First-principles data

Task: estimate the HSE06 hybrid DFT result for diffusion of interstitial hydrogen in monoclinic hafnium(IV) oxide (q=-1) (remark: The r2SCAN search in the smaller supercell gave a path whose top lies 0.5 eV above this path's highest saddle in that same cell; this method missed its lab check).
Answer: activation energy for migration in the (1 0 0) plane 1.62 eV

Q: What does r2SCAN meta-GGA give for the (111) face of cubic Ca6NbO8 (space group Fm-3m) (half a layer of Ca termination above O)?
A: The μ_loc (topmost Nb atoms) is 0.01 Bohr magnetons.

Task: estimate the r²SCAN+rVV10 with HSE06 band edges result for Mg on Ga's site in CaGa2Se4 (space group I422) (remark: further charges may be stable).
Answer: charge-state transition level (0/1-) referenced to the VBM 0.49 eV and charge-state transition level (0/1-) under the CBM 2.13 eV

Task: estimate the r²SCAN+rVV10 with HSE06 band edges result for a hydrogen interstitial defect in monoclinic AsBi2Ca6P (space group P2_1/c) (Δμ at the growth limit of lowest defect ΔHf).
Answer: defect formation energy with EF halfway between the VBM and CBM 0.80 eV

Q: What does r²SCAN+rVV10 give for the (102) face of tetragonal Cu3In3Se8Si (space group P-4) (Se termination above Cu and CuSiSe, from the bulk band edges)?
A: The EA is 4.74 eV.

Task: estimate the r²SCAN with HSE06 band edges result for O on P's site in MoFe2P12 (space group Pbcn) (site 8d at 0.09 0.44 0.36).
Answer: number of unpaired electrons per defect of charge +1 0.00 and number of unpaired electrons per defect of charge 0 1

Task: estimate the HSE06 hybrid DFT result for a tin vacancy defect in monoclinic AsCd2P3Sn2 (space group C2) (remark: further charges may be stable).
Answer: charge-state transition level (2+/0) referenced to the VBM 0.15 eV and charge-state transition level (2+/0) under the CBM 0.82 eV

Q: What does HSE06 hybrid DFT give for Al on Zr's site next to Ga on Zr's site in monoclinic ZrO2 (space group P21/c) (remark: the host may rearrange around Al_Zr–Ga_Zr(+2))?
A: The total magnetic moment in charge state +2 is 2 Bohr magnetons.

Task: estimate the r2SCAN meta-GGA result for the (101) face of tetragonal Mn7N2Zn (space group P4/mmm) (MnN (out of Mn2N) termination above MnZn, Mn2N and 2 Mn).
Answer: electron work function 3.91 eV

Task: estimate the DD-RSH-CAM result for a hydrogen vacancy defect in monoclinic C10H14N8O4S2 (space group P2_1/c) (Wyckoff position 4e at (0.43, 0.11, 0.42)).
Answer: charge-state transition level (2+/1+) referenced to the VBM 0.15 eV, charge-state transition level (2+/1+) under the CBM 6.87 eV, charge-state transition level (1+/0) referenced to the VBM 1.37 eV, charge-state transition level (1+/0) under the CBM 5.64 eV, charge-state transition level (0/1-) referenced to the VBM 3.85 eV and charge-state transition level (0/1-) under the CBM 3.17 eV

Task: estimate the r²SCAN+rVV10 result for the (001) face of monoclinic BiInSe2 (space group C2/m) (half a layer of Se termination above BiSe).
Answer: electron work function 5.63 eV

Task: estimate the HSE06 hybrid DFT result for Sn on Ga's site next to interstitial F in wurtzite GaN (space group P63mc).
Answer: charge-state transition level (1+/0) referenced to the VBM 0.19 eV and charge-state transition level (1+/0) under the CBM 3.01 eV